Computed values

Q: What does MACE-MPA-0 (machine-learned potential) give for the (100) facet of Mn-Pd compound Mn3Pd7 [C2/m, No. 12] (6.8 Å film) (remark: not the ground state)?
A: The surface energy per unit area is 1.5 J/m2.

Task: estimate the r2SCAN+SOC result for the (110) facet of Sc-Pt-Au compound Sc5PtAu4 [P4/mmm, No. 123] (4.7 Å film) (remark: doubtful: it includes the strain energy of another functional's geometry).
Answer: surface energy per unit area 1.2 J/m2

Q: What does SevenNet-l3i5 (machine-learned potential) give for the (0001) facet of Rh-Pt compound Rh2Pt [P-3m1, No. 164] (19.9 Å film)?
A: The surface energy per unit area is 1.7 J/m2.

Task: estimate the r2SCAN+SOC result for the (100) facet of Mg-Ru compound Mg3Ru [I4/mmm, No. 139] (10.2 Å film) (remark: doubtful: it includes the strain energy of another functional's geometry).
Answer: surface energy per unit area 1.1 J/m2

Q: What does BLYP give for the (100) facet of Pt4Si (platinum silicide) [P4/nmm, No. 129] (3.9 Å film) (remark: doubtful: it includes the strain energy of another functional's geometry)?
A: The surface energy per unit area is 1.2 J/m2.

Q: What does MS0 give for the (010) facet of BaV2O6 (barium vanadium oxide) [C2/m, No. 12] (7.5 Å film) (remark: doubtful: it includes the strain energy of another functional's geometry)?
A: The surface energy per unit area is 0.3 J/m2.

Q: What does SevenNet-0 (machine-learned potential) give for the In2CuPSe2(100) surface [I-4m2, No. 119] (6.2 Å film)?
A: The surface energy per unit area is 0.4 J/m2.

Task: estimate the WC result for the (100) surface of Ru3Ir [Pmmn] (6.4 Å film) (remark: doubtful: it includes the strain energy of another functional's geometry).
Answer: surface energy per unit area 2.9 J/m2

Q: What does PET-MAD-S 1.6+D3(BJ) (machine-learned potential) give for the (110) facet of Fr2KYBr6 (francium potassium yttrium bromide) [Fm-3m, No. 225] (8.2 Å film)?
A: The surface energy per unit area is 0.2 J/m2.

Q: What does SevenNet-l3i5 (machine-learned potential) give for the BiBaS2F(100) surface [P4/nmm, No. 129] (8.4 Å film)?
A: The surface energy per unit area is 0.3 J/m2.

Task: estimate the DFT (LDA) result for the (11-20) surface of YH2Cl [P6/mmm] (15.2 Å film) (remark: doubtful: it includes the strain energy of another functional's geometry).
Answer: surface energy per unit area 0.7 J/m2

Q: What does r2SCAN+D3(BJ)+SOC give for the (11-20) surface of KBiSTe [R3m] (6.4 Å film) (remark: doubtful: it includes the strain energy of another functional's geometry)?
A: The surface energy per unit area is 0.5 J/m2.

Q: What does PET-OMat-S (machine-learned potential) give for the (110) surface of CoFe [Pm-3m] (9.9 Å film)?
A: The surface energy per unit area is 2.3 J/m2.

Task: estimate the DFT (LDA) result for the (010) facet of CaAg2ZnF8 (calcium silver zinc fluoride) [C2/m, No. 12] (10.3 Å film) (remark: doubtful: it includes the strain energy of another functional's geometry).
Answer: surface energy per unit area 0.5 J/m2

Task: estimate the DFT-r2SCAN result for the (100) facet of BaY2O2 (barium yttrium oxide) [I4/mmm, No. 139] (7.9 Å film).
Answer: surface energy per unit area 0.8 J/m2

Task: estimate the DFT-r2SCAN result for the (100) facet of SrIr2Si2 (strontium iridium silicide) [I4/mmm, No. 139] (4.1 Å film).
Answer: surface energy per unit area 1.7 J/m2

Q: What does DFT-PBEsol give for the (11-20) facet of La-Ir-Ni compound LaIrNi2 [R3m, No. 160] (8.4 Å film)?
A: The surface energy per unit area is 1.8 J/m2.

Task: estimate the SevenNet-0 (machine-learned potential) result for the (110) facet of Sr-Mg-Al compound Sr4Mg3Al [P4/mmm, No. 123] (8.6 Å film).
Answer: surface energy per unit area 0.3 J/m2

Task: estimate the SCAN+rVV10 result for the (110) facet of Zr-Ru-Rh-Ga compound ZrRuRhGa [F-43m, No. 216] (4.4 Å film) (remark: doubtful: it includes the strain energy of another functional's geometry).
Answer: surface energy per unit area 2.2 J/m2

Q: What does MACE-MPA-0 (machine-learned potential) give for the (100) facet of Hf4TiC5 (hafnium titanium carbide) [I4/m, No. 87] (7.2 Å film)?
A: The surface energy per unit area is 2.6 J/m2.

Task: estimate the DFT-PBEsol result for the (001) facet of Ba-Ca compound BaCa [P4/nmm, No. 129] (9.0 Å film).
Answer: surface energy per unit area 0.4 J/m2

Task: estimate the DFT (LDA) result for the (100) facet of CaPtH4 (calcium platinum hydride) [Immm, No. 71] (5.8 Å film) (remark: doubtful: it includes the strain energy of another functional's geometry).
Answer: surface energy per unit area 0.8 J/m2

Q: What does SevenNet-0 (machine-learned potential) give for the Al4GaPAs4(010) surface [Imm2, No. 44] (10.0 Å film)?
A: The surface energy per unit area is 0.6 J/m2.

Task: estimate the DFT-PBEsol result for the (110) surface of MnRhCoGa [F-43m] (8.2 Å film).
Answer: surface energy per unit area 2.3 J/m2